Calculated properties

tetragonal NbScF7 (space group P42nm), element: F, temperature: 800, vacancies: 4 by PET-OMat corrected by BEEF-vdW, by classical dynamics -> log₁₀ D*(F) (value or upper bound, 800 K, 4% F vacancies, MD with a DFT-corrected MLIP) -5.46 cm²/s, log₁₀ of the MD-simulated 800 K F ionic conductivity σ (F vacancy fraction 4%, DFT-corrected machine-learning potential, may be an upper limit) -0.72 S/cm